rMS-RPBEl predicts that a neutral Ag-on-Ni antisite in AgNi2GaF8 in Cmmm (24-atom cell, from the pure elements) (remark: doubtful: it includes the strain energy of another functional's geometry) has a formation energy of 2.13 eV. r²SCAN predicts that Cu(Mn)⁰ in tetragonal CuMnTe2 in P-4m2, No. 115 (relative to the pure elements, supercell of 32 atoms) has a formation energy of 1.23 eV. vdW-DF3-opt1 gives Va(Si)⁰ (next to 1 Ge, 3 Hf, 4 Si and 2 Ti) in monoclinic Hf2Ti2GeSi7 in C2, No. 5 (relative to the pure elements, supercell of 24 atoms) (remark: doubtful: it includes the strain energy of another functional's geometry) a formation energy of 2.46 eV. WC predicts that Se(Al)⁰ in rhombohedral InAlSe2 in R3m, No. 160 (relative to the pure elements, supercell of 28 atoms) (remark: doubtful: it includes the strain energy of another functional's geometry) has a formation energy of 3.27 eV. GGA-PBEsol predicts that Va(Ir)⁰ in tetragonal IrGaO4 in I41md, No. 109 (relative to the pure elements, supercell of 24 atoms) has a formation energy of 7.66 eV. MS0 predicts that Mg(Ni)⁰ in monoclinic SrMg11Ni in C2/m, No. 12 (relative to the pure elements, supercell of 52 atoms) (remark: doubtful: it includes the strain energy of another functional's geometry) has a formation energy of 0.04 eV. OFR2 gives Va(Sb)⁰ in hexagonal Ti4AuSbN2 in P-6m2, No. 187 (relative to the pure elements, supercell of 32 atoms) (remark: doubtful: it includes the strain energy of another functional's geometry) a formation energy of 0.52 eV. r²SCAN gives Pt(Ag)⁰ (next to 4 Ag and 8 Pt) in orthorhombic Pt5Ag3 in Cmmm, No. 65 (Pt-rich limit, 32-atom supercell) a formation energy of 0.02 eV. GGA-PBEsol predicts that Mg(Ti)⁰ in cubic MgTi3C in Pm-3m, No. 221 (relative to the pure elements, supercell of 40 atoms) has a formation energy of 1.41 eV. MACE-MPA-0 (machine-learned potential) gives Va(Sc)⁰ in orthorhombic ScCoP in Pnma, No. 62 (relative to the pure elements, supercell of 24 atoms) a formation energy of 3.28 eV. HSE06 predicts that a neutral Cu interstitial in InAl4As4Sb in R3m (40-atom cell, from the pure elements) (remark: doubtful: it includes the strain energy of another functional's geometry) has a formation energy of 1.61 eV. HSE06 gives B(i)⁰ in trigonal Mg3RhAl3Si2 in P31m, No. 157 (relative to the pure elements, supercell of 54 atoms) (remark: doubtful: it includes the strain energy of another functional's geometry) a formation energy of 0.82 eV. r2SCAN+D3(BJ)-ATM predicts that Va(Cu)⁰ (12-fold site) in tetragonal Cu2Ge in P4/nmm, No. 129 (Cu-rich limit, 24-atom supercell) has a formation energy of 0.74 eV. r2SCAN-L predicts that a neutral Si vacancy (site 2 of 5) in Si5C7 in Pmm2 (48-atom cell, Si-rich) (remark: doubtful: it includes the strain energy of another functional's geometry) has a formation energy of -1.25 eV. SevenNet-l3i5 (machine-learned potential) predicts that In(Sb)⁰ (next to 1 Al and 3 Ga) in orthorhombic In2Ga4AlSb7 in Imm2, No. 44 (relative to the pure elements, supercell of 28 atoms) has a formation energy of 0.68 eV. PET-MAD-S 1.6 (machine-learned potential) gives Va(Pd)⁰ (site 3 of 3) in orthorhombic Sr4PtPd5P6 in Immm, No. 71 (relative to the pure elements, supercell of 32 atoms) a formation energy of 1.04 eV. r²SCAN gives C(i)⁰ in hexagonal Cu6ZnAl in P-6m2, No. 187 (relative to the pure elements, supercell of 24 atoms) a formation energy of 2.73 eV. r²SCAN predicts that Va(N)⁰ in filled β-Mn-type Mo3Ni2N (relative to the pure elements, supercell of 24 atoms) has a formation energy of 2.28 eV. GGA-PBEsol gives Va(Se)⁰ (site 2 of 3) in monoclinic Cd5SSe3Te in Cm, No. 8 (relative to the pure elements, supercell of 30 atoms) a formation energy of 2.70 eV. HSE06 gives Mo(i)⁰ in monoclinic MoSn3S4Te4 in Cm, No. 8 (relative to the pure elements, supercell of 24 atoms) (remark: doubtful: it includes the strain energy of another functional's geometry) a formation energy of -0.61 eV. MS2 gives H(i)⁰ in trigonal Pt2SSe3 in P3m1, No. 156 (relative to the pure elements, supercell of 24 atoms) (remark: doubtful: it includes the strain energy of another functional's geometry) a formation energy of 0.84 eV. MEAM (force field) gives Va(Al)⁰ (site 2 of 2) in dhcp aluminum in P63/mmc, No. 194 (relative to the pure elements, supercell of 36 atoms) a formation energy of 0.68 eV. PET-OMAD-S (machine-learned potential) gives Va(Nb)⁰ (next to 6 Mo and 2 Rh) in monoclinic Nb6Mo5Rh in C2/m, No. 12 (relative to the pure elements, supercell of 24 atoms) a formation energy of 3.87 eV. rMS-RPBEl predicts that In(Sc)⁰ (next to 2 In and 10 Sc) in cubic Sc7In in Fm-3m, No. 225 (Sc-rich limit, 32-atom supercell) (remark: doubtful: it includes the strain energy of another functional's geometry) has a formation energy of 0.06 eV. r2SCAN+SOC predicts that Cu(Al)⁰ (site 3 of 3) in tetragonal La2AgCu3Al4 in P-4m2, No. 115 (relative to the pure elements, supercell of 30 atoms) has a formation energy of 0.99 eV. vdW-DF-cx predicts that Pd(Sn)⁰ in tetragonal Pd2CuSn in P4/mmm, No. 123 (relative to the pure elements, supercell of 32 atoms) (remark: doubtful: it includes the strain energy of another functional's geometry) has a formation energy of 0.61 eV. HSE06 gives Va(Ga)⁰ (8-fold site) in rhombohedral Ru3PtGa4 in R-3m, No. 166 (relative to the pure elements, supercell of 32 atoms) (remark: doubtful: it includes the strain energy of another functional's geometry) a formation energy of 3.16 eV. r²SCAN gives O(i)⁰ in monoclinic SnGeSe2 in P21/c, No. 14 (relative to the pure elements, supercell of 32 atoms) (remark: doubtful: it includes the strain energy of another functional's geometry) a formation energy of -1.14 eV. HSE06 predicts that S(i)⁰ in rhombohedral Cd7HgS7Se in R3m, No. 160 (relative to the pure elements, supercell of 48 atoms) has a formation energy of 1.58 eV. optB88-vdW predicts that Va(Pt)⁰ in cubic Mo6PtGa in Pm-3, No. 200 (relative to the pure elements, supercell of 32 atoms) (remark: doubtful: it includes the strain energy of another functional's geometry) has a formation energy of 3.64 eV. r2SCAN+D4 gives Va(S)⁰ (site 6 of 6) in rhombohedral Cd4Zn3S6Se in R3m, No. 160 (relative to the pure elements, supercell of 42 atoms) (remark: doubtful: it includes the strain energy of another functional's geometry) a formation energy of 3.22 eV. WC gives a neutral Pt vacancy (site 2 of 3) in Ca2Pt4ZnSi3 in P-4m2 (40-atom cell, from the pure elements) (remark: doubtful: it includes the strain energy of another functional's geometry) a formation energy of 1.85 eV.